Q: What does DFT-r2SCAN give for an ordered alloy with Y on 1 of 8 In sites in InP in F-43m (cell formula In7YP8, SG F-43m, charge 0, tensile axis [111], other σij = 0)?
A: The stored elastic energy at 1% elongation is 0.7 meV per atom, the stored elastic energy at 2.5% elongation is 4.6 meV per atom, the stored elastic energy at 5% elongation is 18.3 meV per atom, the stored elastic energy at 7.5% elongation is 40.7 meV per atom, the stored elastic energy at 10% elongation is 70.9 meV per atom and the stored elastic energy at 12.5% elongation is 107.5 meV per atom.

Q: What does DFT-HSE06 give for the H_i–La_Hf pair in ferroelectric orthorhombic HfO2 (charge +1, spin 1/2, about C1 symmetry, nucleus: H with 1 O at 0.97 Å, 2 Hf at 2.40 to 2.43 Å and 1 La at 2.87 Å, part of the defect, 3.94 Å from the atom with the most spin) (remark: a lower, rearranged state exists; the electron may be partly the host's own)?
A: The isotropic hyperfine constant a of the ¹H nucleus is -0.23 MHz, the axial component b of the ¹H hyperfine tensor (with A∥ = a + 2b) is 0.88 MHz and the spin density integrated over the atom's Voronoi cell is 0.000 electrons.

Q: What does r2SCAN+rVV10 with HSE06 band edges give for Fe_i in Al4Sb3As in P-43m (ordered alloy) (remark: a lower state may be missing)?
A: The E_ZPL (hole capture, initial charge 0) is 1.15 eV, the Franck–Condon relaxation energy on hole trapping by the 0 charge state is 0.18 eV, the avg. phonon energy (h⁺ capture at q = 0) is 27 meV, the lower bound on the Huang–Rhys factor S for hole capture in charge state 0 is 6.7, the classical barrier for nonradiative hole capture in charge state 0 is 1.28 eV and the 300 K emission peak width (FWHM) for capture of a VBM hole by the 0 charge state is 0.24 eV.

Q: What does RPBE//rev-vdW-DF2 give for the reaction CH3OH* → CH3* + OH* on Al/Ru-terminated RuAl(110) (remark: not checked against measurements)?
A: The reaction energy for separately adsorbed reactants and products is -0.62 eV.